r2SCAN run on Ba6CaNi2W3O18 (P-3m1) finished: rigidity modulus = 73 GPa, elastic modulus (E) = 185 GPa
r2SCAN run on Sc2OsSi2 (P4/mbm) finished: magnetic moment = 0.0 μ_B/atom
r²SCAN+rVV10 run on Sr3CuSbTe2 (P6_3/mmc) finished: E_form = -1.5 eV atom⁻¹
PBE0 run on Ba2GaTaO6 (Fm-3m) finished: calculated E_gap = 6.3 eV
r²SCAN+rVV10 run on Ag2HgGeSe2S2 (C2) finished: E_form = -0.2 eV atom⁻¹
r²SCAN+rVV10, against HSE06's band edges run on HgCd3Se8 (R-3), interstitial H finished: donor ionization energy ΔED from the conduction band edge = 0.90 eV, acceptor ionisation energy (EA − EV) = 0.22 eV, ionization energy of the deepest defect level, measured from the nearer band edge = 0.22 eV, formation energy of H_i⁺ at the VBM = 1.23 eV
r2SCAN run on Na2Li2ZnTeO6 (Fddd), (001) surface finished: ionisation energy = 4.4 eV
HSE06 run on KBa4Sr3Bi3Te3 (R3) finished: calculated E_gap = 1.8 eV
r²SCAN+rVV10 run on ZnInGeAs3 (Cm), (010) surface finished: ionisation energy = 5.1 eV
r²SCAN+rVV10 run on InGa2Te3 (C2/m) finished: crystallographic density Dx = 5.44 g/cc, decomposition energy (negative if stable) = 17 meV atom⁻¹, cohesive energy = 3.09 eV atom⁻¹
r2SCAN run on CdSc2O4 (Cmcm) finished: magnetic moment = 0.0 μ_B/atom
r2SCAN run on NdSb5O12 (R-3m), (0001) surface, on: cation finished: energy change upon NH3 adsorption on a metal or metalloid ion = -0.72 eV